DFT results

Compound  Symmetry  Functional  Formation energy [eV per atom]
Ta2NbAu2  I4/mmm  r²SCAN  -0.18
Zn<sub>2</sub>Sn<sub>2</sub>AsP<sub>3</sub>  C2  r²SCANh  -0.28